monoclinic magnesium lead tin selenide MgPbSn4Se6 (space group No. 10) was studied in HISS, where its V/N equals 27 A^3/atom.
tetragonal Rb2SCl4I2 (space group No. 139) was studied in DFT (PBEsol), where its B0 equals 17 GPa.